DFT results

* near-interface Si dangling-bond defect backed by one N and two C at nitrided SiO₂ on 4H-SiC(112̄0), 0.6 Å into the 4H-SiC from interface 2, total charge 0, reaction: Si• + H2 → Si-H + H: r²SCAN+rVV10 (remark: one path at one site in one model; a doubtful saddle; no saddle lies above both ends; the same calculation in HSE06 missed its lab check) forward reaction barrier 0.46 eV
* cubic RuAl (ruthenium aluminide) (Pm-3m, #221), unsupported 3.13-nm-thick nanosheet with (100) faces, made, 21-atomic-layer slab, Al termination on both surfaces, 300 K, current ∥ [011]: r2SCAN meta-GGA (remark: not checked against measurements) ballistic electrical conductance per unit transverse length 45.5 G₀/nm, ballistic conductance per unit cross-sectional area 1.13 ×10¹⁵ S/m², bulk-normalized ballistic conductance per area 0.827, (σ/τ)/(σ/τ)_bulk at equal constant τ 0.827
* zinc-blende aluminum antimonide, Sn substituting for Sb, q = -1: DFT (PBEsol) d(Sn–Al) for the 4 closest Al atoms 2.62 Å, spring constant along the Sn–Al axis for each of the 4 nearest Al atoms 6.0 eV/Å²
* alpha-quartz silica, complex of Ge substituting for Si and B substituting for Si, charge 0, spin 1/2, about C1 symmetry, nucleus: Si with 4 O at 1.61 to 1.62 Å, 3.92 Å from the atom with the most spin: DD-PBE0 on HSE06 geometries spin-up minus spin-down electron count in the atom's Voronoi cell 0.000 electrons
* reaction Ru(dmbd)(CO)3* → Ru(dmbd)(CO)2* + CO* on Ru(0001) precovered with 1.3 dmbd per nm², 1.59 nm² cell, dmbd: 2,3-dimethylbutadiene: harmonic transition-state theory on rev-vdW-DF2 (remark: this method missed its lab check on clean surfaces' barriers; a ligand is bound by another atom than usual; may be too fast, as any rise to the separated fragments isn't counted) log10 of the forward rate coefficient in s⁻¹ at 200 °C 12.2, log10 of the forward rate coefficient in s⁻¹ at 300 °C 12.4, log10 of the forward rate coefficient in s⁻¹ at 400 °C 12.7
* gas-phase EI fragmentation pathway IrCl(PF3)2 + e⁻ → Ir(PF3)2 + Cl⁺ + 2e⁻: PBE0-D3(BJ)//ωB97X-D3(BJ) (remark: not checked against measurements) thermochemical threshold Eth(0 K) 17.42 eV
* gaseous Ru(OMe)⁻, quintet, anion of: methoxoruthenium: B2GP-PLYP-D3(BJ)//ωB97X-D3(BJ) (remark: the triplet is spin-contaminated, so the true gap may differ much; a ground state's spin is unsure) spin-state splitting E_triplet − E_quintet (no ZPE) 0.28 eV
* Ga-doped wurtzite Al0.67Sc0.33N with Ga on 8.33% of cation sites, (0001) epitaxial film, biaxial strain of 0%, alloy modelled by one Al28Sc16Ga4N48 SQS, spatially uniform P reversal passing through hexagonal BN-like layers: r²SCAN+rVV10 half the switched polarization along c 111.5 μC/cm², average anion displacement during polarization switching, measured against the cations 1.069 Å, average effective charge carried by an anion during switching -3.02 e